| Crystal | Case | Theory | Remark | Zn···O separation of the attacked centre and the leaving atom [angstrom] | Internuclear distance r between the attacked zinc and the oxygen of the attacking molecule [angstrom] | r(O_mol···H_transferred) [angstrom] | Distance d(O–H) between the leaving and transferred atoms [angstrom] |
|---|---|---|---|---|---|---|---|
| amorphous Zn2SiO4 | reaction Zn-O + CH3OH → Zn-OCH3 + H-O of one molecule with one Zn-O bond, at one 2.11 Å bond picked as typical, with the attacked Zn bonded to 4 O, and the leaving O to 1 Si and 3 Zn at angles of 83°, 85° and 125° to the bond, in the product | r2SCAN+rVV10 | a learned potential made the glass; other bonds change too | 2.63 | 1.97 | 3.18 | 1.00 |